Within HSE, the (100) Li2AcBS4 surface (I-42m) (film 12.6 angstroms in thickness) is found to have a calculated lowest direct bandgap of 2.934 eV. FePSe (P21/c) was studied in HSE, where its calculated lowest direct bandgap equals 1.198 eV.